MACE-MPA-0 (machine-learned potential) run on CoPd3 in Pm-3m, at 4 GPa finished: volume = 14.2 Å³/atom